| Formula | Case | Theory | Remark | Formation plus migration energy for long-range diffusion, from the lowest-energy site, charge state +2 [eV] |
|---|---|---|---|---|
| vacant O site in low-density amorphous InGaZnO₄ (mass density 4.75 g/cm³) | averaged across samples, E_F at the CBM, relative to half the O₂ energy | HSE06 (relaxed in HSE06) | a learned potential made the glass; not checked against measurements | 4.46 |